Computed values

layered hexagonal (held flat) AlN with Zn on 25% of the cation sites and Sn on 25% of the cation sites (stress-free, one quasi-random Al24Zn12Sn12N48 cell) was studied in HSE06 on r2SCAN+rVV10 geometries (remark: not checked against measurements), where its VBO vs. wurtzite phase, anion-site alignment equals 0.52 eV and its conduction band minimum relative to that of the wurtzite phase, anion-aligned equals 0.21 eV. magnesium and germanium co-doped AlN, hexagonal BN-like polymorph with planarity enforced, 12.5% and 12.5% of cation sites respectively (zero pressure, one Al36Mg6Ge6N48 SQS) was studied in HSE06 on r2SCAN+rVV10 geometries (remark: not checked against measurements), where its VBO vs. wurtzite phase, anion-site alignment equals 0.42 eV and its conduction band minimum relative to that of the wurtzite phase, anion-aligned equals 0.16 eV. Sr-Hf codoped zincblende GaN with 12.5% and 12.5% of the cations replaced, respectively (zero pressure, one Ga36Sr6Hf6N48 SQS) was studied in HSE06 on r2SCAN+rVV10 geometries (remark: not checked against measurements), where its VBO vs. wurtzite phase, anion-site alignment equals -0.22 eV and its conduction band minimum relative to that of the wurtzite phase, anion-aligned equals -0.10 eV. zinc and germanium co-doped GaN, hexagonal BN-like polymorph with planarity enforced, 8.33% and 8.33% of cation sites respectively (zero pressure, one Ga40Zn4Ge4N48 SQS) was studied in HSE06 on r2SCAN+rVV10 geometries (remark: not checked against measurements), where its VBO vs. wurtzite phase, anion-site alignment equals 0.18 eV and its conduction band minimum relative to that of the wurtzite phase, anion-aligned equals -0.04 eV. zinc blende Al0.67Sc0.33N with Mg on 4.17% of the cation sites and Ti on 4.17% of the cation sites (stress-free, one quasi-random Al28Sc16Ti2Mg2N48 cell) was studied in HSE06 on r2SCAN+rVV10 geometries (remark: not checked against measurements), where its VBO vs. wurtzite phase, anion-site alignment equals 0.12 eV and its conduction band minimum relative to that of the wurtzite phase, anion-aligned equals -0.08 eV. Within HSE06 on r2SCAN+rVV10 geometries, the layered hexagonal polymorph of Zn0.67Mg0.33O (kept unbuckled) with sodium on 8.33% of the metal sites and 4.17% of the oxygen sites vacant for charge balance (zero pressure, one Zn28Mg16Na4O46 SQS) (remark: not checked against measurements) is found to have a VBO vs. wurtzite phase, anion-site alignment of 0.32 eV and a conduction band minimum relative to that of the wurtzite phase, anion-aligned of -0.40 eV. Within HSE06 on r2SCAN+rVV10 geometries, sphalerite-type AlN with 4.17% Si occupancy of the cation sites and 4.17% C occupancy of the anion sites (zero pressure, one Al46Si2C2N46 SQS) (remark: not checked against measurements) is found to have a VBO vs. wurtzite phase, anion-site alignment of 0.01 eV and a conduction band minimum relative to that of the wurtzite phase, anion-aligned of -1.40 eV.